DFT results

Ca2CrN3 (space group P-1) by r2SCAN+SOC -> hole-band spin splitting 0.00 meV, VB spin-splitting coefficient α 0.00 eV Å, magnitude of the conduction-band spin splitting 0.00 meV, conduction-band spin-splitting coefficient α 0.00 eV Å
Sr₃Ta₂O₈ (space group C2/c) by r2SCAN+SOC -> hole-band spin splitting 0.00 meV, VB spin-splitting coefficient α 0.00 eV Å, magnitude of the conduction-band spin splitting 0.00 meV, conduction-band spin-splitting coefficient α 0.00 eV Å
Cs₁₀O₃Br₄ (space group I4/mmm) by r2SCAN+SOC -> hole-band spin splitting 0.00 meV, VB spin-splitting coefficient α 0.00 eV Å, magnitude of the conduction-band spin splitting 0.00 meV, conduction-band spin-splitting coefficient α 0.00 eV Å
K₂CdGeBr₆ (space group R3) by r2SCAN+SOC -> hole-band spin splitting 0.00 meV, magnitude of the conduction-band spin splitting 0.00 meV
CsCd₂Zn₂As₃ (space group P4mm) by r2SCAN+SOC -> hole-band spin splitting 0.00 meV, magnitude of the conduction-band spin splitting 0.00 meV
Ba₂PdUS₆ (space group C2/m) by r2SCAN+SOC -> hole-band spin splitting 0.00 meV, VB spin-splitting coefficient α 0.00 eV Å, magnitude of the conduction-band spin splitting 0.00 meV, conduction-band spin-splitting coefficient α 0.00 eV Å
RbNaSe (space group P4/nmm) by r2SCAN+SOC -> hole-band spin splitting 0.00 meV, VB spin-splitting coefficient α 0.00 eV Å, magnitude of the conduction-band spin splitting 0.00 meV, conduction-band spin-splitting coefficient α 0.00 eV Å
C16H12FeN8 (space group C2/c) by r2SCAN+SOC -> hole-band spin splitting 0.00 meV, VB spin-splitting coefficient α 0.00 eV Å, magnitude of the conduction-band spin splitting 0.00 meV, conduction-band spin-splitting coefficient α 0.00 eV Å
C6H5ClIN (space group P212121) by r2SCAN+SOC -> hole-band spin splitting 7 meV, VB spin-splitting coefficient α 0.06 eV Å, magnitude of the conduction-band spin splitting 4 meV
RbAc₂PaS₆ (space group R3) by r2SCAN+SOC -> hole-band spin splitting 10 meV, VB spin-splitting coefficient α 0.14 eV Å, magnitude of the conduction-band spin splitting 28 meV
RbHf₂(PO₄)₃ (space group R3̄c) by r2SCAN+SOC -> hole-band spin splitting 0.00 meV, VB spin-splitting coefficient α 0.00 eV Å, magnitude of the conduction-band spin splitting 0.00 meV, conduction-band spin-splitting coefficient α 0.00 eV Å
KAl₉O₁₄ (space group P2₁/c) by r2SCAN+SOC -> hole-band spin splitting 0.00 meV, VB spin-splitting coefficient α 0.00 eV Å, magnitude of the conduction-band spin splitting 0.00 meV, conduction-band spin-splitting coefficient α 0.00 eV Å
C₁₀H₁₆CdN₂O₄S₄ (space group P1̄) by r2SCAN+SOC -> hole-band spin splitting 0.00 meV, VB spin-splitting coefficient α 0.00 eV Å, magnitude of the conduction-band spin splitting 0.00 meV, conduction-band spin-splitting coefficient α 0.00 eV Å
C₄H₆ClN₃O₄ (space group P2₁/c) by r2SCAN+SOC -> hole-band spin splitting 0.00 meV, VB spin-splitting coefficient α 0.00 eV Å, magnitude of the conduction-band spin splitting 0.00 meV, conduction-band spin-splitting coefficient α 0.00 eV Å
LaAcIn2Se4 (space group P2/m) by r2SCAN+SOC -> hole-band spin splitting 0.00 meV, VB spin-splitting coefficient α 0.00 eV Å, magnitude of the conduction-band spin splitting 0.00 meV, conduction-band spin-splitting coefficient α 0.00 eV Å
Ba(OH)₂ (space group P2₁/c) by r2SCAN+SOC -> hole-band spin splitting 0.00 meV, VB spin-splitting coefficient α 0.00 eV Å, magnitude of the conduction-band spin splitting 0.00 meV, conduction-band spin-splitting coefficient α 0.00 eV Å